Computed values

| formula | symmetry | method | remark | bulk modulus [GPa] |
|---|---|---|---|---|
| Ge3Te4 | R-3m, #166 | rVV10 | - | 33 |
| Mg3VRh4 | R-3m | PBEsol | - | 155 |
| W8Cr | I4/mmm, #139 | PBEsol | - | 316 |
| TiTaIr2 | P4/mmm, #123 | PBEsol | - | 277 |
| Au6Ag5Ge | C2/m | PBEsol | - | 142 |
| Rh3Ni7 | C2/m, #12 | MACE-MPA-0 (machine-learned potential) | - | 213 |
| HfTiTa2Ge2 | I4mm | PBEsol | - | 163 |
| Sc4ZrPd5 | P4/mmm, #123 | MACE-MPA-0 (machine-learned potential) | - | 104 |
| Mn4FeAl5 | P4/mmm, #123 | PBEsol | - | 134 |
| Nb4Ni3PtSi8 | I-42m, #121 | PET-OMat-S (machine-learned potential) | - | 163 |
| Ti2PtNiAl2 | P-6m2, #187 | MACE-MPA-0 (machine-learned potential) | - | 141 |
| Ag8CuSn2 | C2/m, #12 | PET-OMat-S (machine-learned potential) | - | 81 |
| HfZrPd2Ge2 | Pmn21, #31 | PET-OMat-S+D3(BJ) (machine-learned potential) | - | 162 |
| Zr3N2 | Immm, #71 | PET-OMAD-S (machine-learned potential) | - | 179 |
| Ga6AsN5 | P31m, #157 | r2SCAN | - | 161 |
| Ti5MnIr6 | P2/m, #10 | MACE-MPA-0 (machine-learned potential) | not the ground state | 222 |